Simulation summary

At the DFT-HSE06 level, Ga₂Ru [#70] (under an applied pressure of 4.5 GPa) shows a maximum first-shell bond length around ruthenium of 2.715 Å and a ΔV/V_0 of -2.323 %.

At the DFT-r2SCAN level, Ge₂Ru [#12] (under an applied pressure of 10 GPa) shows a maximum first-shell bond length around ruthenium of 3.019 Å and a ΔV/V_0 of -5.441 %.

At the DFT-r2SCAN level, RuPtO4 [Cmmm] (+2.4% biaxial strain in the (001) plane) shows a maximum first-shell bond length around ruthenium of 1.984 Å and a lattice strain perpendicular to the (001) planes of -1.620 %.

At the DFT-PBEsol level, RuAl2 [Fddd] (at 4 GPa) shows a maximum first-shell bond length around ruthenium of 2.697 Å and a ΔV/V_0 of -2.104 %.